Simulation summary

| Compound | Symmetry | Case | Method | Remark | Result |
|---|---|---|---|---|---|
| cubic diamond (C) | - | Be-vacancy complex, charge -1, spin 1/2, about Cs symmetry, nucleus: Be with 3 C at 1.74 to 1.81 Å, part of the defect, 2.31 Å from the atom with the most spin | HSE | - | ⁹Be hyperfine eigenvalue with the smallest magnitude 4.11 MHz; principal ⁹Be hyperfine coupling of middle magnitude 6.21 MHz; principal ⁹Be hyperfine coupling largest in magnitude 7.77 MHz |
| gaseous BiS | - | name: bismuth monosulfide | G0W0@ωB97X-D3(BJ)//ωB97X-D3(BJ) | not checked against measurements | binding energy of occupied level 1 counted down from the HOMO, degenerate levels counted once 7.4 eV; binding energy of occupied level 2 counted down from the HOMO, degenerate levels counted once 9.3 eV; binding energy of occupied level 3 counted down from the HOMO, degenerate levels counted once 9.8 eV; binding energy of occupied level 4 counted down from the HOMO, degenerate levels counted once 10.2 eV; binding energy of occupied level 5 counted down from the HOMO, degenerate levels counted once 10.5 eV; binding energy of occupied level 6 counted down from the HOMO, degenerate levels counted once 10.7 eV |
| solid Cr(thd)3 | - | hypothetical C2/c molecular crystal with the packing of its Sc counterpart, primitive cell with Z = 4, disorder represented by an ordered model | rev-vdW-DF2 | - | ρ_calc 1.118 g/cm3; unique-axis lattice constant 17.214 Å |
| an extra Al atom in amorphous GeSe2 | - | Fermi level at mid-gap | r2SCAN+rVV10 on r2SCAN geometries | not checked against measurements; a learned potential made the glass; the cell was lower at charge 0, which isn't counted; the guest binds to a flaw of the glass in some cells | energetically favoured charge state 1 e |
| splitting of surface-bound Ta(CH₃OH)(CH₃O)₄(NH) into surface-bound Ta(CH₃O)₄(NH) and CH₃OH on the nitrogen-terminated (101̄1) face of the epsilon phase of TaN | - | - | r2SCAN+rVV10//rev-vdW-DF2 | this method puts whole depositions too far uphill | surface reaction energy ΔE, each adsorbate in its own cell -1.42 eV |
| wurtzite AlN | P63mc | Si on Al's site next to interstitial N, charge +1, spin 1/2, about Cs symmetry, nucleus: Al with 5 N at 1.85 to 2.20 Å, 2.2 Å from the atom with the most spin, mean of 2 alike | PBEsol on HSE06 geometries | the isotropic part lacks core polarization | isotropic component of the aluminum-27 hyperfine interaction 20.9 MHz; axial part b of the aluminum-27 hyperfine interaction (A∥ = A_iso + 2b) 2.82 MHz |
| ScN | No. 225 | [110] tensile deformation with full transverse and shear relaxation | r²SCAN | past the first instability in r2SCAN | lateral strain normal to both the tensile axis and [001] at 7.5% elongation -0.5 %; lateral strain normal to both the tensile axis and [001] at 10% elongation -0.5 %; lateral strain normal to both the tensile axis and [001] at 12.5% elongation -0.4 %; lateral strain normal to both the tensile axis and [001] at 15% elongation -0.2 %; lateral strain normal to both the tensile axis and [001] at 17.5% elongation 0.0 %; lateral strain normal to both the tensile axis and [001] at 20% elongation 0.3 % |
| α-cristobalite SiO2(101) with 4.9 single silanols per nm² | - | band of the O-H stretch of hydrogen-bonded OH bonded to Si (the lower in wavenumber of 2 such; one mode per cell) at the reacting site after the step O-H* + SiMe3(OEt) → O-SiMe2(OEt)* + CH4, 1.6 nm² cell | rev-vdW-DF2 | not checked against measurements; the product may have lower forms | IR intensity per cell with the field normal to the surface 190 km/mol |
| gaseous BMe2(NHMe) | - | name: dimethyl(methylamino)borane | G0W0@ωB97X-D3(BJ)//ωB97X-D3(BJ) | - | binding energy of occupied level 7 counted down from the HOMO, degenerate levels counted once 14.6 eV; binding energy of occupied level 8 counted down from the HOMO, degenerate levels counted once 15.1 eV; binding energy of occupied level 9 counted down from the HOMO, degenerate levels counted once 15.7 eV; binding energy of occupied level 10 counted down from the HOMO, degenerate levels counted once 17.4 eV |
| the reaction ZrBr* → Zr* + Br* on Si-terminated ZrSi2(021) (axes c < a < b) | - | - | RPBE//rev-vdW-DF2 | - | E_TS − E_IS, with the adsorbed reactant as initial state 1.42 eV |
| the reaction H2* → 2 H* on Rh(111) precovered with 1.9 hfac per nm² | - | 1.57 nm² cell, hfac: hexafluoroacetylacetonate | r2SCAN+rVV10//rev-vdW-DF2 | the same calculation in rev-vdW-DF2 missed its lab check on clean surfaces' barriers; the slab's lower magnetic state isn't used | E_TS − E_IS, with the adsorbed reactant as initial state 0.03 eV; activation energy of the reverse reaction from the separately adsorbed products 0.50 eV; transition-state energy referenced to the vapor-phase reactant -0.61 eV |
| Ga-Zn-O in the amorphous phase (Ga:Zn at. ratio 1:5) | - | O atom (bonded to 1 Ga and 2 Zn; 2.77 Å from the defect) at an O vacancy with one H 2.3 Å away (charge -1; as H on metal; the missing O was bonded to 1 Ga and 3 Zn; the metals nearest to the vacant site are Zn at 1.3 Å, Ga at 1.5 Å, Zn at 2.0 Å, Zn at 2.4 Å and Zn at 3.5 Å) | r²SCAN | not checked against measurements; a learned potential made the glass; metals trap two of the electrons, and in HSE06 such forms are almost never as stable as charge +1; without the cell's charged background, about 0.2 eV higher per unit of positive charge; with the core hole its sign may differ | O 1s BE shift (initial state only) vs. mean O BE of the defect-free film -0.47 eV; initial-state O 1s core-level shift (CLS) from the same atom's binding energy in the pristine structure -0.10 eV |
| rhombohedral LaAlO₃ | No. 167 | W substitutional on Al | HSE | spin-orbit coupling matters here, and is left out; less sure for a partly filled d or f shell; r2SCAN misplaces the host's 4f levels; the host's gap may be too narrow | (3+/2+) level relative to the valence band maximum 2.96 eV; (3+/2+) level's depth below the conduction band minimum 2.52 eV; (2+/+) level relative to the valence band maximum 3.50 eV; (2+/+) level's depth below the conduction band minimum 1.98 eV; (+/0) level relative to the valence band maximum 4.04 eV; donor ionization energy (+/0) 1.44 eV |
| the aqueous equilibrium [In(C3H4N2)2(H2O)4]³⁺ ⇌ [In(C3H4N2)2(OH)(H2O)3]²⁺ + H⁺ | - | ligand, in any protonation state: pyrazole | LC-ωPBE-D3(BJ)/SMD//B3LYP-D4 with no outer waters and a literature proton hydration energy | the same calculation in ωB97M-V/SMD missed its lab check; the method's mean absolute error on like measurements is 4.1 log units | acidity constant pK_a at 25 °C 2.0 |
| one Pt adatom on strained Cu(110) (ε_xx = ε_yy = +3%) | - | - | transition-state theory on PBEsol with r2SCAN+rVV10's prefactor | not checked against measurements; the adatom is metastable, as it's lower once it enters or rearranges the surface | jump rate per path in the next-easiest direction after the easiest at 25 °C 1.9e-20 s⁻¹; jump rate per path in the next-easiest direction after the easiest at 100 °C 4.9e-14 s⁻¹; jump rate per path in the next-easiest direction after the easiest at 250 °C 1e-06 s⁻¹; jump rate per path in the next-easiest direction after the easiest at 400 °C 0.011 s⁻¹ |
| 2H-MoS₂ | No. 194 | Cl substitutional on S, spin magnetic moments of 0 and 1 μB in charge states +1 and 0, respectively | HSE | the carrier changes its orbital on the way; such barriers missed their lab check, and real ones can be far lower | ΔE_b for hole capture, q = 0 (classical, from potential energy curves along the configuration coordinate) 0.18 eV |
| the aqueous cleavage of the Si-N bond of Si(NH2)2(OH)-NHSiH3 (a cluster model of silicon nitride) by acid hydrolysis with H3O⁺ | - | 4 further explicit waters, etchant at 1 mol/L, associative path | ωB97M-V/SMD//B3LYP-D4 | this method missed its lab check | IM3 adduct electronic energy (vs. free reactants) -154.3 kJ mol⁻¹; electronic energy of the fourth transition state relative to the separated reactants (Si-O forms) -98.4 kJ/mol; ΔE_el for separated reactants → Int4 (adduct) -118.7 kJ mol⁻¹; electronic energy of the fifth transition state relative to the separated reactants (3 H transfers) -85.0 kJ/mol; electronic energy of INT5 (adduct) relative to the isolated reactants -164.9 kJ mol⁻¹; TS6 electronic energy relative to the reactant asymptote, Si-N bond cleavage -123.3 kJ mol⁻¹ |
| amorphous HfO₂ with a surface OH density of 6.7 nm⁻² | - | I atom (bonded to Hf of the surface; accepting an H bond from O) of reacted SiI4 (split into I3Si (on O) and I (on Hf)), surface coverage 0.84 nm⁻² | r2SCAN on r2SCAN+rVV10 geometries | one small patch, and a learned potential made the glass; other products may be lower | ground-state QTAIM charge of I -0.69 e; q_Bader(I) with the core hole (hole charge included) 0.03 e; change in adsorbate Bader electron population from the ground state to the core-hole state (overestimates electron transfer) 0.19 |
| amorphous In-Ga-Zn oxide (In:Ga:Zn = 2:1:2) | - | O atom (bonded to 1 In and 3 Zn; 3.05 Å from the defect) at an O vacancy holding one H (charge +1; as H on metal; the missing O was bonded to 2 Ga and 1 Zn; nearest metals Ga at 1.7 Å, Zn at 2.1 Å, Ga at 2.8 Å, Zn at 2.9 Å and In at 3.4 Å) | LAK on r2SCAN geometries | such values missed their lab check; a learned potential made the glass; includes a lasting rearrangement of the glass | C_Q(¹⁷O) 1.58 MHz |
| bare Mo(110) | - | band of the Al-O stretch of O bonded to Al, C and two Mo (mixed with the rock of CH3 bonded to C; skeletal bend at Mo bonded to Al, 10 Mo and O; the lower in wavenumber of 2 such; one mode per cell) at the reacting site after the step AlMe2(OiPr) → AlMe(OiPr)* + Me*, 1.1 nm² cell | r2SCAN+rVV10 | not checked against measurements; the product may have lower forms | IR intensity per cell with the field normal to the surface 0.5 km/mol |
| ScAl | No. 221 | vacancy-mediated Co diffusion, on the Al sublattice, in a pair with one Al vacancy | optB86b-vdW on r2SCAN geometries | the same calculation in r2SCAN missed its lab check; the whole cell distorts, so it may depend on the cell's size; an upper bound | extrinsic diffusion activation energy (fixed vacancy concentration) 2.32 eV |
| Al diffusion along the coincidence interface of Cu(111) with N-terminated wurtzite AlN(000-1) | - | 13:9 supercell match, relative rotation 13.9°, with the strain (-2.2% and -2.2%) applied to AlN | RPBE | the same calculation in r2SCAN missed its lab check; an idealized interface; the cell's two interfaces act on each other across the thin layer | ΔE_sub of Al relative to the most stable Al state there 0.09 eV; energy of the Al_Cu–V_Cu pair relative to the most stable Al state there 0.00 eV; energy of interstitial or interstitialcy Al above the most favourable Al configuration there 0.35 eV |
| CH₃CH(CH₃)O* dissociation to CH₃C(CH₃)O* + H* at the (111) surface of platinum | - | - | r2SCAN+rVV10//rev-vdW-DF2 | not checked against measurements | surface reaction energy ΔE, each adsorbate in its own cell -0.42 eV |
| thermal ALD of TiSi₂ on Si-terminated C49-TiSi₂(021) (axes a < c < b) using Ti(CH₃CH(CH₃)O)4 and Si₂H₆ dosed in that order | - | doses: 10 Pa for 2 s then 100 Pa for 10 s, with 5 s purges | a mean-field microkinetic model on r2SCAN+rVV10//rev-vdW-DF2 (worse than guessing on published processes) | this model missed its lab check; growth from the precursor alone may be false; the model has no sink for the precursor's carbon, so any that stays limits growth; no growth of TiSi2, with solid SiC favoured; that may be false, as this functional puts deposition too far uphill; the precursor alone deposits more if its residues can form a compound | net GPC (Si, 400 °C) 0.00 atoms/nm²; net GPC (Ti, 400 °C) 0.00 atoms/nm² |
| Si(001)-(2×1) surface terminated with hydrogen except at the reaction site | - | band of the rock of SiH3 bonded to Si (mixed with the motion of the slab's own bonds; 4 modes per cell) at the reacting site after the step Si2H6(g) → SiH3* + SiH3* (at the two atoms of one dimer (bare Si and bare Si)), slab model with a cell area of 2.4 nm² | r2SCAN+rVV10 | not checked against measurements; the product may have lower forms | IR intensity per cell with the field normal to the surface 0.9 km/mol |
| reaction Ru(C6H6)(chd)* → Ru(cyclo[CH2CHCHCHCHCH])(C6H6)* + H* on Ru(10-11) | - | chd: 1,3-cyclohexadiene | optB88-vdW//rev-vdW-DF2 | the same calculation in rev-vdW-DF2 missed its lab check | E_TS − E_IS, with the adsorbed reactant as initial state 0.89 eV; transition-state energy referenced to the vapor-phase reactant -0.99 eV |
| reaction Ir(EtCp)(chd)* → Ir(chd)* + (EtCp)* on Ir(211) precovered with 7.7 O per nm² | - | 1.82 nm² cell, chd: 1,3-cyclohexadiene | rev-vdW-DF2 | this method missed its lab check on clean surfaces' barriers; an adsorbate's ring lies on the surface, and has nearly left its metal; the barrier may be too high, as the path starts above the reactants' lowest state | E_TS − E_IS, with the adsorbed reactant as initial state 0.54 eV |
| 4H-SiC | - | complex of C on the Si site and a P substitutional on Si, both defects at cubic (k) sites of the Si sublattice, net magnetic moment 1 μB when the charge is 0 and 0 μB when it is -1 | HISS + one-dimensional multiphonon theory with HSE06 coupling | one charge is never the lowest (negative U); such values missed their lab check badly, and real capture can be far faster | electron capture cross section by direct multiphonon emission at room temperature for the defect in charge state 0 2.7e-15 cm² |
| an extra Ag atom in amorphous GeSe | - | charge -1, Fermi level at mid-gap, mean over cells' lowest sites | r²SCAN | not checked against measurements; a learned potential made the glass | formation energy in the Ag-rich limit (bulk Ag reference) 0.09 eV; solution energy with a gas-phase Ag atom as reference -2.78 eV |
| wurtzite CdSe | - | Pd substitutional on Cd | r2SCAN+rVV10 with HSE06 band edges | - | zero-phonon transition energy for electron capture by the q = +1 defect 1.13 eV; relaxation energy for electron capture in charge state +1 0.24 eV; mean phonon energy E_ph for capture of an electron by the +1 charge state 18 meV; lower bound on the HR factor for electron capture at charge +1 13.4; classical electron capture barrier ΔE_b (initial charge +1) 0.83 eV; full width at half maximum of the emission band at room temperature for electron capture at charge +1 0.27 eV |
| bare TiN(111), ending in Ti | - | surface Ti atom (bonded to 3 N, and to 3 O of the adsorbate; 0.1 Å above the adsorbate-free surface's top heavy atom) beside reacted RuO4 (split into Ru (on Ti) and 4 × O (on Ti)), surface coverage 1.08 nm⁻² | PBEsol ΔSCF on r2SCAN+rVV10 geometries | its lab check passed, but had no case like this; its calibration, in a metal, may not carry over; other products may be lower | Ti 2p3/2 binding energy (referenced to the Fermi level, calibrated to one measured line) 455.27 eV |
| Nb₂N | No. 162 | vacancy-mediated Pd diffusion, on the Nb sublattice, in a pair with one Nb vacancy | r²SCAN | - | palladium Bader net charge in the minimum-energy state -0.33 e; magnetic moment of Pd in the lowest-energy state 0 μ_B; defect-induced volume change upon relaxation, lowest-energy state -4.8 Å^3; shortest Pd-N distance in the lowest-energy state 2.14 Å |